Calculated properties

CuNi2Co (R-3m) by HSE06 hybrid DFT -> electronic density of states near the Fermi level (within about 0.2 eV) 0.453 states/eV per atom, spin polarization near the Fermi level -50.75 %, largest local magnetic moment (spin contribution) 2.168 μ_B
CuAuCaGe2 (I-4m2) by DFT-LDA -> heat of formation -0.5 eV per atom
ordered Cu2CdSi0.5Ge0.5S4 (Pm) by PET-OMat-S (machine-learned potential) -> heat of formation -0.5 eV per atom
ordered Mg0.5Cd0.5Se (R3m), -3.6% axial strain along [0001] at fixed cross-section by r2SCAN meta-GGA -> calculated bandgap energy 2.0 eV
Cd2Zn3Te5 (I-4m2) by HSE06 hybrid DFT -> volume 31 Å^3/atom
Hf2PtS4Se2 (P3m1) by MACE-MPA-0+D3(BJ) (machine-learned potential) -> heat of formation -1.2 eV per atom
ordered In0.125Ga0.875Se0.75S0.25 (P3m1), P = 1.5 GPa by r2SCAN+D3(BJ) -> lattice parameter a 3.713 Å, lattice parameter c 31.20 Å, D_calc 5.087 g/cm^3, nearest-neighbor distance averaged over all atoms 2.431 Å, distance from gallium to the closest atom in its first coordination shell 2.362 Å, maximum distance from Ga to its first-shell neighbors 2.588 Å
Ba2Zn3CdO6 (C2) by DFT (PBEsol) -> volume 14 Å^3/atom
ordered Mg0.25Cd0.5Zn0.25O (P3m1) by HSE06 hybrid DFT -> calculated bandgap energy 1.5 eV
Ru3Zn (Pmmm) by PBEsol+DMFT -> largest lasting magnetic moment of any d shell in the paramagnetic regime 0.179 μ_B, max. instantaneous d moment 1.566 μ_B, mass enhancement m*/m 1.253
AlCuNi2 (P4/mmm) by DFT-LDA (remark: doubtful) -> average Fermi velocity 4.399 10⁵ m/s
CS2 (carbon disulphide) (R-3c) by r2SCAN+D3(BJ) -> volume 26 Å^3/atom
LaPd5Sn2 (I4/mmm) by vdW-DF-C09 (remark: doubtful: it includes the strain energy of another functional's geometry) -> heat of formation -0.5 eV per atom
Zr3BC3 (P4/mmm) by HSE06 hybrid DFT -> electronic density of states near the Fermi level (within about 0.2 eV) 0.165 states/eV per atom, shear modulus (VRH average) 148.2 GPa, Young's modulus E in the Hill approximation 361.8 GPa, second-order elastic constant C11 420.9 GPa, second-order elastic constant C12 132.4 GPa, second-order elastic constant C13 73.77 GPa
VSb2 (vanadium diantimonide) (I4/mcm), -3% (110) biaxial strain by r2SCAN meta-GGA (remark: without LO-TO splitting) -> ω_max(Γ) 280 1/cm
AlNiPtCo2Si (I2_12_12_1) by HISS -> volume 13 Å^3/atom
ordered LiBa0.5Sr0.5As (P-3m1) by N12 -> harmonic average of the effective mass of holes over crystal directions 0.159 m_e, shear modulus (VRH average) 29.27 GPa, Young's modulus E in the Hill approximation 69.91 GPa, second-order elastic constant C11 83.89 GPa, second-order elastic constant C12 16.01 GPa
MoN (molybdenum mononitride) (P6_3/mmc), +1.2% (11-20) biaxial strain by r2SCAN meta-GGA (remark: without LO-TO splitting) -> ω_max(Γ) 578 1/cm
ordered RbAuSe0.25S0.75 (Imm2) by r2SCAN50 (remark: doubtful: it includes the strain energy of another functional's geometry) -> mixing enthalpy with respect to Cmcm RbAuS and Cmcm RbAuSe 1.418 meV per atom
ordered AlP0.75As0.25 (P-4m2), +2% (001) biaxial strain by HSE06 hybrid DFT -> volume 21 Å^3/atom
GaNi2La (R-3m), at the lattice parameters of LaNi2Si by r2SCAN meta-GGA -> bulk resistivity × MFP, c direction 15.22 10⁻¹⁶ Ω m²
AlZr2Sc (I4/mmm) by r2SCAN+SOC -> electronic density of states near the Fermi level (within about 0.2 eV) 1.083 states/eV per atom, average Fermi velocity 3.324 10⁵ m/s
TaW2MoN4 (Pmm2) by r2SCAN meta-GGA -> D_calc 14.09 g/cm^3, nearest-neighbor distance averaged over all atoms 2.174 Å, lattice parameter a 2.881 Å, b lattice parameter 5.739 Å, lattice parameter c 4.992 Å, mean bond length between the N site and its 6 nearest neighbours 2.197 Å
RuO4 (ruthenium(VIII) oxide) (C2/c) by rev-vdW-DF2 (remark: without LO-TO splitting) -> ω_max(Γ) 953 1/cm